DFT results

* Sn3Si4C3 (R3m, #160), +1% (0001) biaxial strain: DFT (PBEsol) (remark: doubtful) density of states N(E) averaged over approximately EF ± 0.2 eV 0.211 states/eV per atom, strain energy 1.713 meV atom⁻¹
* LuAu2In (Fm-3m): HSE06 hybrid DFT E_f -0.71 eV per atom
* ScGaAlN3 (P3m1, #156), (0001)-plane biaxial strain: +1.5%, cell clamped out of plane: r2SCAN meta-GGA strain energy 7.971 meV atom⁻¹, mean biaxial stress (tension positive) 8.740 GPa
* ordered CaTe0.25Se0.75 (R-3m, #166): DFT-LDA CBM effective mass 0.35 m_0
* Li3AgBr4 (I-42m, #121): SevenNet-0 (machine-learned potential) E_f -1.36 eV per atom
* InGa5AlSb7 (R3m, #160): DFT (PBEsol) (remark: without LO-TO splitting) highest optical phonon frequency at Γ 318 cm^-1
* SrCuAgPbSSe3 (P1, #1): DFT (PBEsol) (remark: without LO-TO splitting) highest optical phonon frequency at Γ 317 cm^-1
* ordered GaP0.75Sb0.25 (Amm2, #38): r2SCAN+D3(BJ)-ATM V/N 22.0 Å³ per atom
* HfNbN (Pmn21, #31): MACE-MPA-0 (machine-learned potential) V/N 14.5 Å³ per atom
* antifluorite Li2Te (Fm-3m, #225): rev-vdW-DF2 calculated direct band gap 2.846 eV
* Zr4AsN2S (P-6m2, #187): r2SCAN meta-GGA V/N 15.4 Å³ per atom
* chalcopyrite ZnSiN2: SevenNet-0 (machine-learned potential) Voigt–Reuss–Hill shear modulus 101.8 GPa, Hill Young's modulus EH 260.2 GPa, elastic stiffness coefficient c11 290.1 GPa, elastic stiffness coefficient c12 146.2 GPa, elastic stiffness coefficient c13 159.3 GPa, elastic stiffness coefficient c33 254.8 GPa
* ZnGePAs (R3m, #160), at p = 1 GPa: r2SCAN+SOC density of states N(E) averaged over approximately EF ± 0.2 eV 0.042 states/eV per atom
* K2CdSnCl6 (R-3, #148): HSE06 hybrid DFT highest Gamma-point phonon wavenumber of the calculated cell 252.6 cm^-1
* SnPb3Cl8 (Cm, #8): mBJ (remark: doubtful) directionally averaged hole effective mass (harmonic mean) 3.506 m_0
* Al6P3As2Sb (P-4m2, #115): TM E_f -0.37 eV per atom
* Ir2Pd3 (C2/m): DFT (PBEsol) density of states N(E) averaged over approximately EF ± 0.4 eV 1.253 states/eV per atom
* CaBiO3 (R3, #146): DFT (PBEsol) Debye temperature from elastic wave velocities 344.7 K
* Cr3Si-type Mo3Sn, +1.6% (110) biaxial strain: HISS V/N 16.4 Å³ per atom
* AlB2N3 (P63mc, #186), -1% (0001) biaxial strain: DFT (PBEsol) min. optical phonon freq. at Γ (imag. as negative) 117.5 cm^-1, directionally averaged lattice thermal conductivity κL at 300 K 133.5 W/mK, κ_lat ⊥ c at 300 K 160.5 W/mK, κL along the c axis at 300 K 79.35 W/mK, directionally averaged lattice thermal conductivity at 300 K without isotope scattering 143.6 W/mK
* Pd2P4S5O7 (P1, #1): MACE-MPA-0 (machine-learned potential) E_f -1.17 eV per atom
* BaHfIrAl (F-43m, #216): DFT (PBEsol) min. optical phonon freq. at Γ (imag. as negative) 92.07 cm^-1, 589 nm reflectivity 64.33 %, index of refraction n for 589 nm light 4.138, extinction coefficient k at 589 nm 4.473, lowest photon energy hν with α ≥ 10 μm⁻¹ 0.815 eV
* GaSb3STe5 (R3m, #160), at p = 2 GPa: HSE06 hybrid DFT calculated electronic band gap 0.00 eV
* W3Ir5 (Amm2), on the lattice of V3Ir5: DFT (PBEsol) density of states N(E) averaged over approximately EF ± 0.2 eV 0.522 states/eV per atom
* Ba2Ag (I4/mmm): PET-OMAD-S (machine-learned potential) E_f -0.10 eV per atom
* LaAgCuZn3 (P-6m2, #187): r2SCAN meta-GGA V/N 18.1 Å³ per atom
* Ir4PdAuZn6 (I4/mmm, #139): DFT-LDA density of states N(E) averaged over approximately EF ± 0.4 eV 0.504 states/eV per atom
* HfPbGe2O8 (C2/m, #12): PET-OMAD-S (machine-learned potential) Voigt–Reuss–Hill shear modulus 94.38 GPa, Hill Young's modulus EH 244.4 GPa, Poisson's ratio from the Hill-averaged bulk and shear moduli 0.295, longitudinal sound velocity vl (polycrystalline) 6.341 km s⁻¹, transverse wave speed cT in a polycrystalline solid 3.421 km s⁻¹, Debye temperature from elastic wave velocities 506.5 K
* BaAuInGe2 (I4mm, #107): DFT (PBEsol) electrical resistivity at 300 K 16.7 μΩ cm
* La4Ga4O4Se3S5 (Pm, #6): r2SCAN meta-GGA directionally averaged hole effective mass (harmonic mean) 2.044 m_0, highest Gamma-point phonon wavenumber of the calculated cell 685.7 cm^-1, ΔH_mix relative to LaGaOS2 (Pbcm) and LaGaOSe2 (Pbcm) 8.041 meV atom⁻¹
* CsCaAs (P4/nmm, #129): BEEF-vdW V/N 38.7 Å³ per atom
* Ru2CuAl3 (Pm), on the lattice of Ag2CuAl3: r2SCAN meta-GGA calculated electronic band gap 0.00 eV